Simulation summary

Within HSE06 hybrid DFT, A15 V3As (Pm-3n) is found to have a calculated gap between the highest occupied and lowest unoccupied levels of 0.000 eV.

GaSb (#36) was studied in rev-vdW-DF2, where its calculated electronic band gap equals 0.00 eV. In experiments on GaSb (F-43m), the band gap is 0.67 eV (direct).

the Zr2Co2Sn(1 1 0) surface (#65) (3.7-Å-thick slab) was studied in r2SCAN meta-GGA, where its mean nearest-neighbour distance equals 2.479 Å, its distance between the top and bottom atomic planes of the slab equals 2.214 Å and its minimum interatomic distance equals 2.452 Å.

The V_Zn^0 defect (next to 10 Pt and 2 Zn) in Pt5Zn3 (#65) (supercell of 32 atoms, under platinum-rich conditions) was studied in r2SCAN meta-GGA, where its defect formation energy equals 0.95 eV.

Within r2SCAN meta-GGA, the Fr2SnI4(0 0 1) surface (#139) (9.6-Å-thick slab) is found to have an electron affinity χ of 3.09 eV.

Within r2SCAN+SOC, the SrCa2Au3(1 1 0) surface (#123) (10.3-Å-thick slab) (remark: doubtful: it includes the strain energy of another functional's geometry) is found to have a surface energy γ of 0.66 J m⁻².

Ni3PdCu8Si4 (#71) was studied in r2SCAN meta-GGA, where its Pd–neighbour distance averaged over the 12 closest atoms equals 2.592 Å.

the AmCl3(0001) surface (#176) (8.2-Å-thick slab) was studied in LDA+U, where its largest single-site spin moment (m_max) equals 5.771 Bohr magnetons.